Simulation summary

strontium peroxide [C2/c], under biaxial strain of -0.75% in the (001) plane by HSE06+BSE → E_b (lowest direct exciton) 2.478 eV, photon energy of the first optically allowed exciton resonance 4.686 eV, refractive index n at 589 nm with electron-hole interaction 1.837
NbAu4 [I4/m] by HSE06 → B_0 175 GPa
ordered Ga1.5Al0.5NP [Cmm2] by HSE06 → B_0 126 GPa
ordered ScSi0.5Ge0.5Te3 [R3] by r²SCAN+D3(BJ) → atomic volume 30.7 Å³ per atom
LN-type zinc metatitanate, uniaxial strain ∥ [0001]: -3% by r²SCAN+D3(BJ)-ATM (remark: without LO-TO splitting) → maximum zone-center phonon frequency (no LO-TO splitting) 794 cm^-1
ZrZnAl2 [P4/mmm] by PBEsol (remark: without LO-TO splitting) → maximum zone-center phonon frequency (no LO-TO splitting) 332 cm^-1
Be4CdTe5 [I-4m2], uniaxial strain ∥ [001]: +1.6% by M11-L (remark: doubtful: the k-points may have missed a band edge, or a crossing of bands) → theoretical band-gap energy 2.51 eV
Cu2CdTiS4 [I-42m] by PBEsol (remark: doubtful) → mean clamped-ion dielectric constant 11.16, directionally averaged long-wavelength refractive index 3.341